DFT results

Q: What does hybrid DFT (HSE06) give for the Zn vacancy neighboring Si at the Zn position in cubic ZnS (at the global minimum of its migration energy profile) (remark: not checked against measurements)?
A: The lowest eigenvalue of the elastic dipole tensor in charge state 0 (positive for lattice expansion) is -4.5 eV, the intermediate principal elastic dipole component, charge 0 (sign convention: positive = expansive) is -4.5 eV and the largest principal value of the elastic dipole tensor in charge state 0 (positive for lattice expansion) is -2.5 eV.

Task: estimate the LAK with a full core hole on r²SCAN geometries result for an O atom (of a hydroxyl; neighbours In at 2.16 Å (which has 6 O), In at 2.20 Å (6 O), In at 2.36 Å (6 O); H at 0.975 Å; 0.98 Å from the defect) at interstitial H (charge +1; as a hydroxyl; nearest metals In at 2.5 Å, Zn at 2.6 Å, In at 2.6 Å, Zn at 2.7 Å and Zn at 2.8 Å) in amorphous InGaZnO_x (In/Ga/Zn molar ratio 2/1/3) (remark: such values missed their lab check; a learned potential made the glass).
Answer: O K-edge XAS onset shift vs. the same atom in the defect-free structure 2.23 eV and O K-edge absorption centroid shift relative to the same atom without the defect 1.27 eV

Q: What does r²SCAN+rVV10 on rev-vdW-DF2 geometries give for an ordered monolayer of the alkyne C10H18 (Si-H* + R-C≡CH → Si-CH=CHR*, R = octyl) on H/Si(110) (1 ML, on-top sites) (surface density 3.19 molecules per nm², 2 in each cell) (remark: not checked against measurements)?
A: The reaction energy per molecule relative to the uncoated surface and gas-phase molecules (negative = favorable) is -2.70 eV.

Task: estimate the DD-r²SCAN result for interstitial C neighboring interstitial C in 4H-SiC in P6_3mc (total spin moment of 1 μB in the +1 charge state and 0 μB in the 0 charge state).
Answer: trap level Et − Ev (+/0) 0.91 eV and trap depth Ec − Et (+/0) 2.59 eV

Q: What does r²SCAN on r²SCAN+rVV10 geometries give for a C atom (bonded to 3 H and N; one of 2 alike) of intact adsorbed SiMe3(NMe2) on hydroxylated wurtzite ZnO(0001) surface with 5.6 OH per nm² in bridge sites (at a coverage of 0.92/nm²) (remark: the slab has an unscreened polarization field; a bond of the surface opens)?
A: The Bader effective charge of carbon in the ground state is 0.24 e, the Bader charge on C in the core-hole state, including the charge of the hole is -0.83 e, the Bader electrons gained by the adsorbate upon core-hole creation (overestimates the charge transfer) is 0.13 and the initial-state ΔBE(C 1s) range across like atoms (max − min) is 0.22 eV.

Task: estimate the HSE06 on r²SCAN geometries result for an O atom (bonded to 1 In and 2 Zn; to 2 In and 2 Zn without the defect; 3.13 Å from the defect) at interstitial H (charge -1; as a hydroxyl; nearest metals Zn at 2.5 Å, In at 2.7 Å, In at 2.9 Å, In at 2.9 Å and In at 3.1 Å) in amorphous In-Zn-O with In:Zn = 5:1 (remark: such values missed their lab check; a learned potential made the glass; it may ionize in a larger cell; metals trap two of the electrons, and in HSE06 such forms are almost never as stable as charge +1; includes a lasting rearrangement of the glass).
Answer: C_Q (e²qQ/h) of ¹⁷O 3.92 MHz

Task: estimate the PBE0-D4//rev-vdW-DF2 result for solid Ga(C7H9N)Cl3 (C7H9N has SMILES Cc1cncc(C)c1) (molecular crystal, sp. gr. P-1, Z(primitive) = 2) (remark: the same calculation in rev-vdW-DF2 missed its lab check on differences between like compounds; melting and decomposition are ignored; this method overstates metal-organics' vapor pressures, on average over tenfold; a very soft mode may overstate the entropy and pressure).
Answer: log10 of the 100 °C saturation vapor pressure in Pa 0.5

Task: estimate the rev-vdW-DF2 result for Al(N(CH3)2)(Cp)* → Al(N(CH3)2)* + (Cp)* at the Al-terminated NiAl(100) surface (remark: this method missed its lab check; an adsorbate's ring lies on the surface, and has nearly left its metal; the saddle is mainly another motion than the bond's breaking).
Answer: transition-state energy relative to the adsorbed reactant 1.05 eV

Task: estimate the rev-vdW-DF2 with HSE06 band edges result for Se at the C position in B4C in Cm (at the 2a Wyckoff position, CN = 6 (B), d_avg = 1.74 Å, Δμi = 0 for all exchanged species, referenced to the pure elements) (remark: not converged with the cell's size; not checked against measurements).
Answer: formation energy ΔEf with the Fermi level at the center of the bandgap 5.76 eV and favored charge state for the Fermi level at the gap center 0.00 e

Q: What does optB88-vdW//rev-vdW-DF2 give for the reaction Al(CH3)2Cl* → Al(CH3)2* + Cl* on Al-terminated θ-CuAl2(001) precovered with 8.2 Cl per nm² (supercell area of 1.46 nm²) (remark: the same calculation in rev-vdW-DF2 missed its lab check on clean surfaces' barriers; the surface itself rearranges; the layer rearranges into a higher form than its reference, and a lower one may exist; only an estimate, as no saddle converged)?
A: The transition-state energy relative to the adsorbed reactant is 1.47 eV and the transition-state level on the energy profile, with the gas-phase reactant as zero is 0.88 eV.

Task: estimate the transition-state theory on HSE06-D3(BJ)//r²SCAN+rVV10 result for the etch step *InF3 + HF(g) → *InF3-F + H (on 1 O) (HF splitting its H-F bond) on fluorinated (111) surface of bixbyite In2O3 (10.1 F per nm²) (at a site with one In that starts bonded to O at 2.09, O at 2.17, O at 2.29, F at 2.11, F at 2.16 and F at 2.24 Å, 1.78 nm² cell) (remark: not checked against measurements; a barrierless path may exist; a higher saddle may lie on the way; a lower path may exist; a surface atom is also pulled from its site; the surface has many forms, and lower ones may exist).
Answer: log10 of the rate of passage through the TS in s⁻¹ per free site from the gas-phase reactant at 1 Torr and 250 °C -2.7, log10 of the rate of passage through the TS in s⁻¹ per free site from the gas-phase reactant at 1 Torr and 600 °C -0.6, base-10 logarithm of the first-order rate constant in s⁻¹ for reaction of the adsorbed reactant at 25 °C -9.2, base-10 logarithm of the first-order rate constant in s⁻¹ for reaction of the adsorbed reactant at 250 °C 0.4 and base-10 logarithm of the first-order rate constant in s⁻¹ for reaction of the adsorbed reactant at 600 °C 5.6

Q: What does HSE06-D3(BJ)//r²SCAN+rVV10 give for the etch step Cl(g) → Cl (on the site's own Si), with the surface's Ge-Si parted (the first reaction of Cl• near the Si-Si back bond of (*Ge)(*Si)SiCl2; once the site has reacted with 1 Cl2) on Si0.5Ge0.5(100)(2×1) with one Cl per dimer atom (1.22 nm² supercell) (remark: this method missed its lab check on barriers; another bond may react more easily; includes the strain of a crowded layer; its electronic state is in doubt; one random arrangement of the alloy; semilocal DFT tends to lower or remove radicals' barriers; the etchant has already bound at the start; the saddle may be that of another motion)?
A: The activation barrier relative to the initial state is 0.27 eV.

Q: What does transition-state theory on rev-vdW-DF2//r²SCAN+rVV10 give for the reaction N-H* + HfCl4 → N-HfCl3* + HCl (first ligand exchange) on (0001) surface of β-Si3N4 covered by 6.0 NH2 and 6.0 NH per nm² (1.50 nm² supercell) (remark: r2SCAN+rVV10 missed its lab check on barriers; a higher saddle may lie on the way; a lower path may exist; the products lie above the transition state)?
A: The log₁₀ of the first-order rate constant for reaction from the adsorbed state, in s⁻¹, at 400 °C is 6.9.

Q: What does HSE06+D3(BJ) give for interstitially incorporated H close to where an amorphous SiO2 film meets a single layer of MoS2 (0.4 Å deep on the ML MoS2 side of interface 1, +1 charge state bonded to 1 O, -1 charge state bonded to 1 S) (remark: one site in one model)?
A: The total spin moment in charge state -1 is 0.00 μ_B, the d_min of the H atom (bond to S, q = -1) is 1.396 Å and the IAO charge of the H atom, charge state -1 is 0.02 e.

Task: estimate the optB88-vdW//rev-vdW-DF2 result for the elementary step Zr(CH3O)(CH3)* → Zr(CH3)* + CH3O* on the Al-terminated D0₂₃-ZrAl3(110) slab (remark: this method puts whole depositions too far uphill).
Answer: reaction energy E_rxn, non-interacting separate adsorbates 0.36 eV

Task: estimate the PBEsol on HSE06 geometries result for the O vacancy neighboring Al at the Hf position in o-HfO2 in Pca2_1 (charge +2, spin 1/2, on the O site with 4 Hf at a mean 2.18 Å, about C1 symmetry, nucleus: Hf with 7 O at 2.04 to 2.50 Å, 2.5 Å from the atom with the most spin) (remark: the electron may be partly the host's own; the isotropic part lacks core polarization).
Answer: ¹⁷⁷Hf isotropic hyperfine parameter a_iso -7.28 MHz and ¹⁷⁷Hf anisotropic hyperfine parameter b (A∥ = a + 2b) 0.42 MHz